{"compound": "cubic Hf3N4", "space_group": "I-43d", "system": "Te substitutional on Hf, on 1 of 24 sublattice sites", "method": "DFT-PBEsol", "ΔE_sub [eV]": 7.89}
{"compound": "Zr4PtSi", "space_group": "P4/mcc", "system": "Ta substitutional on Zr, 12.5% Ta substitution", "method": "DFT-r2SCAN", "a [Å]": 6.594, "length of lattice vector c [Å]": 5.375, "average nearest-neighbor distance at the 15-coordinate dopant site [Å]": 3.196, "per-atom volume change ΔV/V0 [%]": -2.276}
{"compound": "V2FePt3 (010)", "space_group": "Cmmm", "system": "17.0 Å thin film", "method": "PBEsol+DMFT", "remark": "not the ground state", "maximum long-time d-shell magnetic moment in the paramagnetic phase [μ_B]": 2.200, "largest instantaneous d-electron local moment [μ_B]": 2.737}
{"compound": "LiBaOH", "space_group": "P4/nmm", "system": "neutral H vacancy, 32-atom cell", "method": "DFT-HSE06", "calculated largest energy gap near the Fermi level [eV]": 2.359, "calculated E_gap (HOMO-LUMO) [eV]": 1.140, "net spin magnetization integrated over the cell [μ_B]": 1, "maximum spin magnetic moment on a single atom [μ_B]": 0.013}
{"compound": "Ti2VMo5", "space_group": "I4/mmm", "method": "MVS", "density of states within about 0.4 eV of the Fermi energy [states/eV per atom]": 1.032}
{"compound": "A15 V3Al", "system": "In substitutional on Al, 25% In substitution", "method": "HSE03+SOC", "density of states within about 0.4 eV of the Fermi energy [states/eV per atom]": 1.036}
{"compound": "Au3Cu2", "system": "(001) film, about 13 Å thick ({111} on the underlying tetragonal axes), with Pd for the outermost Au", "method": "vdW-DF3-opt2", "density of states within about 0.2 eV of the Fermi energy [states/eV per atom]": 0.316}
{"compound": "NaLiTe", "space_group": "Pnma", "system": "(001) surface, 8.3 Å film", "method": "DFT-r2SCAN", "calculated band gap [eV]": 2.62}
{"compound": "NbTi2C3", "space_group": "P-3m1", "method": "OFR2", "density of states within about 0.4 eV of the Fermi energy [states/eV per atom]": 0.272}
{"compound": "PtB", "space_group": "R-3m", "system": "Ga substitutional on B, on 1 of 14 sublattice sites", "method": "DFT-PBEsol", "density of states within about 0.4 eV of the Fermi energy [states/eV per atom]": 0.257}
{"compound": "V2Co3", "space_group": "P21/m", "method": "DFT-PBEsol", "volume [Å^3/atom]": 11.1}
{"compound": "KHBr2", "space_group": "I4/mcm", "method": "SCAN", "enthalpy of formation [eV/atom]": -1.23}
{"compound": "PbSn2S2Se", "space_group": "Cmc21", "method": "DFT-HSE06", "enthalpy of formation [eV/atom]": -0.44}
{"compound": "Y10Ga3Bi3", "space_group": "P-62m", "system": "Sc substitutional on Y (next to 3 Bi, 2 Ga and 10 Y), on 1 of 20 sublattice sites", "method": "r²SCAN+SOC", "density of states within about 0.4 eV of the Fermi energy [states/eV per atom]": 0.632}
{"compound": "IrNi4", "space_group": "I4/m", "method": "DFT-r2SCAN", "net spin moment [μB per atom]": 0.73}
{"compound": "YAlCO", "space_group": "R-3m", "system": "neutral vacant Al site, 32-atom simulation cell", "method": "DFT-r2SCAN", "net spin magnetization integrated over the cell [μ_B]": 1, "maximum spin magnetic moment on a single atom [μ_B]": 0.235}